DFT results

polar orthorhombic (Pca21) Hf0.5Zr0.5O2 with W on 12.5% of the cation sites and compensating vacancies on 6.25% of the cation sites, stress-free, one quasi-random Zr14Hf12W4O64 cell, uniform polarization reversal with oxygen crossing the cation planes, through Pbcm by r2SCAN (remark: the same calculation in r2SCAN+rVV10 missed its lab check; the polar phase is strongly distorted; real films switch at far lower fields) → intrinsic coercive field from the maximum slope of the switching path, forward 35.7 MV/cm, intrinsic coercive field from the maximum slope of the switching path, backward 14.6 MV/cm
indium-doped wurtzite AlN (16.7% of cation sites) with dopants filling consecutive basal planes in turn, stress-free, Al40In8N48 cell, uniform polarization reversal through the layered hexagonal structure by PBEsol (remark: the same calculation in r2SCAN+rVV10 missed its lab check; real films switch at far lower fields) → intrinsic coercive field from the maximum slope of the switching path, forward 32.2 MV/cm, intrinsic coercive field from the maximum slope of the switching path, backward 32.6 MV/cm
HfO2 (polar orthorhombic Pca2₁) doped with Co on 6.25% of the cation sublattice and charge-balanced by vacancies on 3.12% of O sites, stress-free, one quasi-random Hf30Co2O62 cell, uniform polarization reversal through the tetragonal structure by LDA (remark: the same calculation in r2SCAN+rVV10 missed its lab check; real films switch at far lower fields) → intrinsic coercive field from the maximum slope of the switching path, forward 12.5 MV/cm, intrinsic coercive field from the maximum slope of the switching path, backward 9.5 MV/cm
polar orthorhombic (Pca21) ZrO2 with In on 6.25% of the cation sites and Ta on 6.25% of the cation sites, stress-free, one quasi-random Zr28In2Ta2O64 cell, uniform polarization reversal with the polar and spacer layers swapping roles by r2SCAN+rVV10 (remark: this method missed its lab check; another path to the same state is lower; real films switch at far lower fields) → intrinsic coercive field from the maximum slope of the switching path, forward 13.6 MV/cm, intrinsic coercive field from the maximum slope of the switching path, backward 13.4 MV/cm
Sc- and Nb-codoped o-HfO2 (Pca2₁), Sc at 6.25% and Nb at 6.25% of the cation sublattice, stress-free, one quasi-random Hf28Sc2Nb2O64 cell, uniform polarization reversal with oxygen crossing the cation planes, through Pbcm by r2SCAN (remark: the same calculation in r2SCAN+rVV10 missed its lab check; real films switch at far lower fields) → intrinsic coercive field from the maximum slope of the switching path, forward 18.0 MV/cm, intrinsic coercive field from the maximum slope of the switching path, backward 17.8 MV/cm
O-deficient orthorhombic Pca2_1 Hf0.5Zr0.5O2 with uncompensated vacancies on 1.56% of the O sites, stress-free, one quasi-random Hf16Zr16O63 cell, uniform polarization reversal with the polar and spacer layers swapping roles by PBEsol (remark: the same calculation in r2SCAN+rVV10 missed its lab check; real films switch at far lower fields) → intrinsic coercive field from the maximum slope of the switching path, forward 14.7 MV/cm, intrinsic coercive field from the maximum slope of the switching path, backward 12.0 MV/cm
O-deficient orthorhombic Pca2_1 ZrO2 with uncompensated vacancies on 6.25% of the O sites, stress-free, Zr32O60 cell, uniform polarization reversal through the tetragonal structure by PBEsol (remark: the same calculation in r2SCAN+rVV10 missed its lab check; probably an upper bound; real films switch at far lower fields) → intrinsic coercive field from the maximum slope of the switching path, forward 11.6 MV/cm, intrinsic coercive field from the maximum slope of the switching path, backward 11.7 MV/cm
O-deficient orthorhombic Pca2_1 Hf0.5Zr0.5O2 with uncompensated vacancies on 1.56% of the O sites, (001) film at -2% biaxial strain, one quasi-random Hf16Zr16O63 cell, uniform polarization reversal with the polar and spacer layers swapping roles by LDA (remark: the same calculation in r2SCAN+rVV10 missed its lab check; real films switch at far lower fields) → intrinsic coercive field from the maximum slope of the switching path, forward 14.3 MV/cm, intrinsic coercive field from the maximum slope of the switching path, backward 12.5 MV/cm
wurtzite GaN with La on 16.7% of the cation sites, (0001) film at +3% biaxial strain, one quasi-random Ga40La8N48 cell, uniform polarization reversal through the layered hexagonal structure by PBEsol (remark: the same calculation in r2SCAN+rVV10 missed its lab check; real films switch at far lower fields) → intrinsic coercive field from the maximum slope of the switching path, forward 29.5 MV/cm, intrinsic coercive field from the maximum slope of the switching path, backward 29.5 MV/cm
wurtzite GaN with Sc on 50% of the cation sites, with the dopants confined to every second basal plane, stress-free, Ga24Sc24N48 cell, uniform polarization reversal through the layered hexagonal structure by r2SCAN+rVV10 (remark: this method missed its lab check; real films switch at far lower fields) → intrinsic coercive field from the maximum slope of the switching path, forward 14.5 MV/cm, intrinsic coercive field from the maximum slope of the switching path, backward 14.5 MV/cm
polar orthorhombic ZrO2 (space group 29) with a cation-site Si fraction of 6.25%, stress-free, one quasi-random Zr30Si2O64 cell, uniform polarization reversal with oxygen crossing the cation planes, through Pbcm by r2SCAN+rVV10 (remark: this method missed its lab check; real films switch at far lower fields) → intrinsic coercive field from the maximum slope of the switching path, forward 18.9 MV/cm, intrinsic coercive field from the maximum slope of the switching path, backward 18.9 MV/cm
wurtzite GaN with 33.3% Y on the cation sublattice, (0001) film at +2% biaxial strain, one quasi-random Ga32Y16N48 cell, uniform polarization reversal through the layered hexagonal structure by PBEsol (remark: the same calculation in r2SCAN+rVV10 missed its lab check; real films switch at far lower fields) → intrinsic coercive field from the maximum slope of the switching path, forward 21.5 MV/cm, intrinsic coercive field from the maximum slope of the switching path, backward 21.6 MV/cm
Hf0.5Zr0.5O2 in the polar orthorhombic Pca2_1 structure with Gd replacing 6.25% and Ge replacing 3.12% of the cations, charge-balanced by vacancies on 1.56% of the O sites, stress-free, one quasi-random Zr15Hf14Gd2GeO63 cell, uniform polarization reversal with the polar and spacer layers swapping roles by PBEsol (remark: the same calculation in r2SCAN+rVV10 missed its lab check; real films switch at far lower fields) → intrinsic coercive field from the maximum slope of the switching path, forward 7.4 MV/cm, intrinsic coercive field from the maximum slope of the switching path, backward 6.5 MV/cm
wurtzite AlN:Zr with 6.25% cation-site substitution and 2.08% of cation sites vacant for charge compensation, stress-free, one quasi-random Al44Zr3N48 cell, uniform polarization reversal through the layered hexagonal structure by r2SCAN+rVV10 (remark: this method missed its lab check; real films switch at far lower fields) → intrinsic coercive field from the maximum slope of the switching path, forward 23.7 MV/cm, intrinsic coercive field from the maximum slope of the switching path, backward 23.8 MV/cm
Zn-Si co-doped wurtzite AlN with 8.33% Zn and 8.33% Si on the cation sites, (0001) film at +2% biaxial strain, one quasi-random Al40Zn4Si4N48 cell, uniform polarization reversal through the layered hexagonal structure by r2SCAN+rVV10 (remark: this method missed its lab check; real films switch at far lower fields) → intrinsic coercive field from the maximum slope of the switching path, forward 31.1 MV/cm, intrinsic coercive field from the maximum slope of the switching path, backward 31.8 MV/cm
polar orthorhombic (Pca21) ZrO2 with Cr on 6.25% of the cation sites and compensating vacancies on 1.56% of the O sites, stress-free, one quasi-random Zr30Cr2O63 cell, uniform polarization reversal through the tetragonal structure by LDA (remark: the same calculation in r2SCAN+rVV10 missed its lab check; real films switch at far lower fields) → intrinsic coercive field from the maximum slope of the switching path, forward 18.1 MV/cm, intrinsic coercive field from the maximum slope of the switching path, backward 8.8 MV/cm
HfO2 in the polar orthorhombic Pca2_1 structure with La replacing 3.12% and Al replacing 3.12% of the cations, charge-balanced by vacancies on 1.56% of the O sites, stress-free, one quasi-random Hf30LaAlO63 cell, uniform polarization reversal with oxygen crossing the cation planes, through Pbcm by r2SCAN (remark: the same calculation in r2SCAN+rVV10 missed its lab check; real films switch at far lower fields) → intrinsic coercive field from the maximum slope of the switching path, forward 19.4 MV/cm, intrinsic coercive field from the maximum slope of the switching path, backward 16.8 MV/cm
Al- and Ta-codoped o-HfO2 (Pca2₁), Al at 3.12% and Ta at 3.12% of the cation sublattice, stress-free, one quasi-random Hf30AlTaO64 cell, uniform polarization reversal through the tetragonal structure by PBEsol (remark: the same calculation in r2SCAN+rVV10 missed its lab check; the tetragonal structure is distorted; real films switch at far lower fields) → intrinsic coercive field from the maximum slope of the switching path, forward 16.5 MV/cm, intrinsic coercive field from the maximum slope of the switching path, backward 16.6 MV/cm
wurtzite AlN with 4.17% B on the cation sublattice, (0001) film at -3% biaxial strain, one quasi-random Al46B2N48 cell, uniform polarization reversal through the layered hexagonal structure by LDA (remark: the same calculation in r2SCAN+rVV10 missed its lab check; real films switch at far lower fields) → intrinsic coercive field from the maximum slope of the switching path, forward 52.3 MV/cm, intrinsic coercive field from the maximum slope of the switching path, backward 52.3 MV/cm
polar orthorhombic (Pca21) Hf0.5Zr0.5O2 with Ti on 6.25% of the cation sites, (001) film at +2% biaxial strain, one quasi-random Hf15Zr15Ti2O64 cell, uniform polarization reversal with the polar and spacer layers swapping roles by PBEsol (remark: the same calculation in r2SCAN+rVV10 missed its lab check; real films switch at far lower fields) → intrinsic coercive field from the maximum slope of the switching path, forward 29.3 MV/cm, intrinsic coercive field from the maximum slope of the switching path, backward 32.1 MV/cm
wurtzite AlN with Mg on 25% of the cation sites and Ta on 12.5% of the cation sites, (0001) film at -2% biaxial strain, one quasi-random Al30Mg12Ta6N48 cell, uniform polarization reversal through the layered hexagonal structure by r2SCAN (remark: the same calculation in r2SCAN+rVV10 missed its lab check; real films switch at far lower fields) → intrinsic coercive field from the maximum slope of the switching path, forward 33.4 MV/cm, intrinsic coercive field from the maximum slope of the switching path, backward 31.6 MV/cm
HfO2 (polar orthorhombic Pca2₁) doped with Al on 6.25% of the cation sublattice and charge-balanced by vacancies on 1.56% of O sites, (001) film at 0% biaxial strain, one quasi-random Hf30Al2O63 cell, uniform polarization reversal with oxygen crossing the cation planes, through Pbcm by r2SCAN (remark: the same calculation in r2SCAN+rVV10 missed its lab check; real films switch at far lower fields) → intrinsic coercive field from the maximum slope of the switching path, forward 20.2 MV/cm, intrinsic coercive field from the maximum slope of the switching path, backward 16.8 MV/cm
polar orthorhombic (Pca21) HfO2 with La on 12.5% of the cation sites and F on 6.25% of the anion sites, stress-free, one quasi-random Hf28La4O60F4 cell, uniform polarization reversal with oxygen crossing the cation planes, through Pbcm by r2SCAN+rVV10 (remark: this method missed its lab check; real films switch at far lower fields) → intrinsic coercive field from the maximum slope of the switching path, forward 17.0 MV/cm, intrinsic coercive field from the maximum slope of the switching path, backward 15.3 MV/cm
polar orthorhombic ZrO2 (space group 29) with a cation-site Ti fraction of 6.25%, (001) film at +2% biaxial strain, one quasi-random Zr30Ti2O64 cell, uniform polarization reversal with oxygen crossing the cation planes, through Pbcm by LDA (remark: the same calculation in r2SCAN+rVV10 missed its lab check; real films switch at far lower fields) → intrinsic coercive field from the maximum slope of the switching path, forward 13.1 MV/cm, intrinsic coercive field from the maximum slope of the switching path, backward 13.0 MV/cm